Simulation summary

AgInSi2O6 (space group I-42m, no. 121); PW91 (remark: doubtful: the gap is so narrow that the bands may be crossed or inverted); calculated band gap: 0.13 eV
AuLaCaSi3 (space group Amm2, no. 38), ε_biax = -2.25% in the (001) plane; DFT (r2SCAN); density of electronic states g(E) within roughly 0.4 eV on either side of the Fermi level: 0.382 states/eV per atom; average in-plane stress (tensile positive): -3.525 GPa
Ga4AsSb3 (space group Cmmm), on the lattice of In4AsSb3; DFT-PBE (remark: doubtful: the cell isn't fully relaxed); density of electronic states g(E) within roughly 0.2 eV on either side of the Fermi level: 0.568 states/eV per atom
gallium(III) antimonide-I; PET-MAD-S 1.6+D3(BJ) (machine-learned potential); volume: 28.4 Å3/atom